Simulation summary

With DFT (r2SCAN), we obtain for BaCa₅ (Cm, No. 8) an orbital-resolved DOS at E_F for Ba 5d (eV⁻¹ per Ba atom) of 0.69 and an orbital-resolved DOS at E_F for Ca 3d (eV⁻¹ per Ca atom) of 0.30.
With r²SCAN+U, we obtain for MgHfV₂O₆ (P1, No. 1) an incompressibility of 191 GPa.
Calculations on PuHCl₅ (C2/c, No. 15) with r²SCAN+rVV10 shifted to the HSE06 gap yield a long-wavelength refractive index of 1.91, an electronic dielectric constant of 3.63, a n(589 nm) of 2.00, a Δn (long-wavelength limit) of 0.233, a refractive-index anisotropy at 589 nm of 0.294 and a direct optical absorption onset E_onset at 1 μm⁻¹ of 2.48 eV.
Calculations on BaAgAl₂ (Cmcm, No. 63) with DFT (r2SCAN) yield an avg. Bader vol. (Ba) of 30.2 Å^3, an avg. Bader vol. (Ag) of 31.1 Å^3 and an avg. Bader vol. (Al) of 21.6 Å^3.
With hybrid DFT (HSE06), we obtain for In₂Te₂S (C2/m, No. 12) a theoretical E_gap of 1.92 eV.
With r²SCAN+rVV10, we obtain for C₁₆H₁₂N₆S₄Zn (P1̄, No. 2) a mean atoms-in-molecules (AIM) charge on Zn of 1.31 e, a mean atoms-in-molecules (AIM) charge on C of 0.22 e, a mean atoms-in-molecules (AIM) charge on N of -1.38 e, a mean atoms-in-molecules (AIM) charge on H of 0.20 e and a mean atoms-in-molecules (AIM) charge on S of 0.28 e.
Calculations on CaPtAu (Imma, No. 74) with DFT (r2SCAN) yield a real dielectric function ε_1(633 nm) of -8.1 and an absorptive part ε_2 of the complex permittivity for 633 nm light of 17.
With r²SCAN+rVV10 shifted to the HSE06 gap, we obtain for struvite-type TlMgAsO₄·6H₂O a long-wavelength refractive index of 1.63, an electronic dielectric constant of 2.64, a n(589 nm) of 1.65, a Δn (long-wavelength limit) of 0.007, a refractive-index anisotropy at 589 nm of 0.008 and an Abbe's number of 46.
Calculations on Y6Sb5Se (C2/m) with r²SCAN+rVV10 yield an imaginary part of the interband dielectric function at 0.5 eV of 1.1, an imaginary part of the interband dielectric function at 0.75 eV of 0.33, an imaginary part of the interband dielectric function at 1 eV of 1.3, an imaginary part of the interband dielectric function at 1.25 eV of 6.3, an imaginary part of the interband dielectric function at 1.5 eV of 7.6 and an imaginary part of the interband dielectric function at 2 eV of 11.
With r²SCAN+U+rVV10, we obtain for belloite (Cu(OH)Cl) a nearest-neighbour O–H distance of 0.98 angstrom, a nearest-neighbour Cu–O distance of 1.97 angstrom and a nearest-neighbour H–Cl distance of 2.24 angstrom.
Calculations on CsGaI₄ (I4̄, No. 82) with r²SCAN+rVV10 yield an electron effective mass in the ab plane of 0.93 m0 and a m_e*[001] of 1.3 m0.
With DFT (r2SCAN), we obtain for Ga₂GeS₄ (Cccm, No. 66) an atomic volume of 21.1 Å3/atom.
With r²SCAN+rVV10, we obtain for RbNaCd₂Sb₂ (P3̄m1, No. 164) an antimony 5p occupation number per atom of 4.6 and a band center ε_5p − E_VBM of occupied Sb states of -1.92 eV.
Calculations on ScNpMoO₆ (P4₂nm, No. 102) with r²SCAN shifted to the HSE06 gap yield a theoretical energy difference ΔE (absorption onset minus band gap) of 0.01 eV, a direct optical absorption onset E_onset at 10 μm⁻¹ of 2.00 eV, an α_direct at λ = 589 nm of 38 per μm and an ideal solar cell efficiency η (thickness L = 0.5 μm, direct absorption) of 23.4 %.
Calculations on Sb-121 Moessbauer spectrometry of FePtSb₄ (P2/m, No. 10) with DFT (r2SCAN) yield a mean IS (vs. InSb) of -0.31 mm/s.
Calculations on Cd₄B₆O₁₃ (I4̄3m, No. 217) with DFT (r2SCAN) yield a theoretical E_gap of 2.97 eV.
Calculations on Cu₃V₂F₁₂·12H₂O (P1̄, No. 2) with r²SCAN+U shifted to the HSE06 gap yield a direct optical absorption onset E_onset at 1 μm⁻¹ of 3.40 eV, a theoretical energy difference ΔE (absorption onset minus band gap) of 0.44 eV, a direct optical absorption onset E_onset at 10 μm⁻¹ of 6.40 eV, an α_direct at λ = 589 nm of 0.00 per μm and an ideal solar cell efficiency η (thickness L = 0.5 μm, direct absorption) of 1.8 %.
With DFT (r2SCAN), we obtain for YZrPd₄Al₂ (P6̄m2, No. 187) an yttrium 4d occupation number per atom of 1.9, a centroid of the occupied Y 4d PDOS (E_F = 0) of -2.47 eV, a zirconium 4d occupation number per atom of 2.8, a centroid of the occupied Zr 4d PDOS (E_F = 0) of -2.51 eV, a palladium 4d occupation number per atom of 9.3 and a centroid of the occupied Pd 4d PDOS (E_F = 0) of -3.71 eV.
With hybrid DFT (HSE06), we obtain for orthorhombic langbeinite-type K₂Co₂(SO₄)₃ a theoretical direct gap E_g^dir of 4.71 eV.
Calculations on Y2MgSe4 (I-42d) with DFT (r2SCAN) yield an energy above the convex hull of 47 meV/atom, a cohesive energy of 4.81 eV/atom and a D_calc of 4.45 g/cm³.
With DFT (r2SCAN), we obtain for Rb₂Al₂O(AsO₄)₂ (P1̄, No. 2) an atomic volume of 16.4 Å3/atom.
Calculations on Rh2TiSn (I4/mmm) with DFT (r2SCAN) yield a nearest-neighbour Rh–Sn distance of 2.75 angstrom and a nearest-neighbour Rh–Ti distance of 2.75 angstrom.
Calculations on GeNb₂O₆ (R3m, No. 160) with r²SCAN with spin–orbit coupling yield a valence-band spin splitting of 4 meV and a spin splitting Δ_CB of 24 meV.
With DFT (r2SCAN), we obtain for Ca2Pt4SnSi3 (P-4m2) an imaginary part of the interband dielectric function at 3 eV of 6.4 and an imaginary part of the interband dielectric function at 5 eV of 6.6.
Calculations on KBa4Sb3O (I4/mcm) with r²SCAN+rVV10 yield an incompressibility of 29 GPa.
With DFT (r2SCAN), we obtain for ScMgRh₄Ga₂ (P4/mmm, No. 123) an orbital-resolved DOS at E_F for Sc 3d (eV⁻¹ per Sc atom) of 0.18, an orbital-resolved DOS at E_F for Rh 4d (eV⁻¹ per Rh atom) of 0.26, an orbital-resolved DOS at E_F for Ga 4s (eV⁻¹ per Ga atom) of 0.032 and an orbital-resolved DOS at E_F for Ga 4p (eV⁻¹ per Ga atom) of 0.14.
Calculations on C₆H₁₁Cd₂Cl₅N₂O₃ (P1̄, No. 2) with r²SCAN+rVV10 yield a single-crystal elastic constant C44 of 8.0 GPa, a single-crystal elastic constant C55 of 4.3 GPa, a single-crystal elastic constant C66 of 7.0 GPa, a single-crystal elastic constant C14 of 2.1 GPa, a single-crystal elastic constant C15 of 1.1 GPa and a single-crystal elastic constant C16 of -1.5 GPa.
Calculations on TiRhZnIn (F4̄3m, No. 216) with DFT (r2SCAN) yield a reflection dip wavelength λ_dip of 440 nm and a reflectivity at the dip wavelength of 42 %.
With r²SCAN+rVV10 shifted to the HSE06 gap, we obtain for RbTl₃Ce₂S₆ (C2/m, No. 12) a theoretical energy difference ΔE (absorption onset minus band gap) of 0.25 eV, a direct optical absorption onset E_onset at 10 μm⁻¹ of 2.03 eV, an α_direct at λ = 589 nm of 18 per μm and an ideal solar cell efficiency η (thickness L = 0.5 μm, direct absorption) of 26.3 %.
With DFT (r2SCAN), we obtain for Ce₂Fe₁₇N₃ (R3̄m, No. 166) a nearest-neighbour Fe–N distance of 1.91 angstrom, a nearest-neighbour Fe–Fe distance of 2.41 angstrom and a nearest-neighbour Ce–N distance of 2.53 angstrom.
With r²SCAN+U, we obtain for Li₇MoO₆ (P1, No. 1) a conduction-band effective mass of 4.70 m0.
With r²SCAN+rVV10, we obtain for MgV₂O₂F₈ (C2/m, No. 12) a single-crystal elastic constant C46 of 3.6 GPa.